Calculated properties

At the DFT (r2SCAN) level, tetragonal LiSbSe2 [I41/amd, No. 141] shows a volume of 23 Å^3/atom. According to r²SCAN+DMFT at 600 K with a fixed double counting, orthorhombic Al6Fe5 [Immm, No. 71] has a magnetic-ion PDOS normalized to the total DOS at the poorer DMFT gap edge (0 when the gap is absent or determined by a wide band) of 0.00 %. At the HSE06, with r²SCAN's spin-orbit correction level, tetragonal Ga3CuP2Se2 [P-4m2, No. 115] shows a calculated energy gap of the cell's light-absorbing material of 1.61 eV. At the DFT (r2SCAN) level, cubic Al4RhLi3 [Im-3m, No. 229] shows a volume of 14 Å^3/atom. At the the RPA on a second structure type (on r²SCAN's orbitals) level, AlSb shows a ΔE_RPA (rock salt − this phase) of 278 meV per atom. According to DD-r²SCANH with spin-orbit coupling, rhombohedral CaZrB2O6 [R-3, No. 148] has a calculated energy gap of 8.0 eV. According to DFT (r2SCAN), tetragonal AlCuPt2 [P4/mmm, No. 123] has a bulk modulus of 218 GPa. At the hybrid DFT (HSE06) level, orthorhombic Rb2S3 [Cmc21, No. 36] shows a calculated Eg^dir of 2.45 eV. According to DFT (r2SCAN), Hf3WN4 [Pm-3m] (no spin) has a modulus of rigidity (G) of 138 GPa and an elastic modulus (E) of 359 GPa. At the DFT (r2SCAN) level, rhombohedral CoFe6Ge [R-3m, No. 166] shows a first-step sulfur uptake by weight of starting material of 11.8 %. At the derived from the RPA on the spins' coupling (on r²SCAN+U's orbitals) level, triclinic V4LiO5F7 [P1, No. 1] (remark: too small to rank the orders) shows a RPA stabilization energy of the lowest antiferro- or ferrimagnetic order over FM of 2 meV per magnetic atom. According to DFT (r2SCAN), NaAlS2 [I-42d] has a net spin moment of 0.0 μB/atom.